BLYP+D3 run on Mg2ZnO3 in P-6m2 (remark: doubtful: it includes the strain energy of another functional's geometry) finished: energy relative to the P-3m1 order = -3.842 meV/atom